DFT results

When F on O's site in amorphous In-Ga-Zn oxide (In:Ga:Zn = 4:1:1) is calculated with r2SCAN (remark: a learned potential made the glass; not checked against measurements; the sites that gave a value needn't be typical; some of the neutral vacancies are shallow in r2SCAN, and may ionise in a larger cell), the standard deviation over sites of the Fermi level, counted upwards from the conduction band minimum, at which the ion takes two electrons and parts into a neutral O vacancy and a distant ion (charge +1) is 0.10 eV.